PBEsol+DMFT predicts that AgNi4Zn5 (P4/mmm) has a theoretical E$_{g}$ of 0.00 eV.

rev-vdW-DF2 predicts that YAgAl (No. 189) has a N(E) within ~0.2 eV of E$_{F}$ of 0.619 states/eV per atom.